{"formula": "diffusion of Zr along the coincidence interface between Cu(111) and N-terminated TiN(111)", "case": "4:3 lattice match, 30° rotation, strains of -2.4% and -2.4% in TiN", "xc": "DFT (r2SCAN)", "remark": "this method missed its lab check; an idealized interface; may depend on the cell's width", "excess energy of interstitial or interstitialcy Zr over the most favorable Zr state there [eV]": 2.88}